Simulation summary

At the r²SCAN level, aluminium in P-3m1 shows a shear modulus of 26 GPa and a Young's modulus of 69 GPa. Experimentally, Al (Fm-3m) has a shear modulus of 25 GPa. Experimentally, Al (fcc, Fm-3m) has a Young's modulus of 68.9 GPa (298 K).

At the r²SCAN level, Rb2CaMgF6 in P4/mbm shows a shear modulus of 32 GPa and a Young's modulus of 83 GPa.

At the r²SCAN level, WMo2Se6 in Cmcm shows a shear modulus of 26 GPa and a Young's modulus of 63 GPa.

According to r²SCAN, AgSb2O6 in Imma has a shear modulus of 61 GPa and a Young's modulus of 157 GPa.